Calculations on gaseous NMe2 (name: dimethylaminyl radical) with ωB97M-V//ωB97X-D3(BJ) (remark: a ground state's spin is unsure; spin-contaminated; the ion is taken intact, though it has a lower isomer) yield a cation energy change on optimisation from the neutral molecule's geometry of -0.56 eV. Calculations on gaseous BCl2(OtBu) (name: (tert-butoxy)dichloroborane) with ωB97M-V//ωB97X-D3(BJ) yield a cation energy change on optimisation from the neutral molecule's geometry of -0.74 eV. Calculations on gaseous GaH(OH) (name: hydrido(hydroxo)gallium) with ωB97M-V//ωB97X-D3(BJ) yield a cation energy change on optimisation from the neutral molecule's geometry of -1.08 eV and an anion relaxation energy (E_relaxed − E_neutral geometry) of -0.38 eV. With ωB97M-V//ωB97X-D3(BJ), we obtain for gaseous Se(SiMe3)Cl (name: chloro(trimethylsilyl)selenium) a cation energy change on optimisation from the neutral molecule's geometry of -0.30 eV and an anion relaxation energy (E_relaxed − E_neutral geometry) of -1.47 eV. With ωB97M-V//ωB97X-D3(BJ), we obtain for gaseous PtOCl2 (name: dichlorooxoplatinum) (remark: a ground state's spin is unsure; spin-contaminated; lacks the spin-orbit correction) a cation energy change on optimisation from the neutral molecule's geometry of -0.67 eV. With ωB97M-V//ωB97X-D3(BJ), we obtain for gaseous TiCpBr3 (name: tribromo(cyclopentadienyl)titanium) a cation energy change on optimisation from the neutral molecule's geometry of -0.19 eV and an anion relaxation energy (E_relaxed − E_neutral geometry) of -0.44 eV. With ωB97M-V//ωB97X-D3(BJ), we obtain for gaseous CF3CH2OCF2CHF2 (name: 1,1,2,2-tetrafluoroethyl 2,2,2-trifluoroethyl ether) a cation energy change on optimisation from the neutral molecule's geometry of -1.37 eV. Calculations on gaseous TiMe (name: methyltitanium) with ωB97M-V//ωB97X-D3(BJ) yield a cation energy change on optimisation from the neutral molecule's geometry of -0.03 eV and an anion relaxation energy (E_relaxed − E_neutral geometry) of -0.01 eV. Calculations on gaseous MoO2(NMe2)2 (name: bis(dimethylamido)dioxomolybdenum) with ωB97M-V//ωB97X-D3(BJ) yield a cation energy change on optimisation from the neutral molecule's geometry of -0.26 eV. Calculations on gaseous ReBr5 (name: rhenium pentabromide) with ωB97M-V//ωB97X-D3(BJ) yield a cation energy change on optimisation from the neutral molecule's geometry of -0.20 eV and an anion relaxation energy (E_relaxed − E_neutral geometry) of -0.68 eV. With ωB97M-V//ωB97X-D3(BJ), we obtain for gaseous W(PH3) (name: (phosphine)tungsten) (remark: a ground state's spin is unsure; the neutral has a lower form) a cation energy change on optimisation from the neutral molecule's geometry of -0.03 eV and a change in anion energy upon optimization from the neutral structure (anion rearranges) of -1.58 eV. Calculations on gaseous In(allyl) (name: (allyl)indium) with ωB97M-V//ωB97X-D3(BJ) (remark: a structure keeps a stray imaginary mode) yield a cation energy change on optimisation from the neutral molecule's geometry of -0.56 eV and an anion relaxation energy (E_relaxed − E_neutral geometry) of -0.04 eV.